DFT results

Calculations on GeTiO3 (Amm2) with DFT (PBE) yield a calculated energy band gap of 2.07 eV.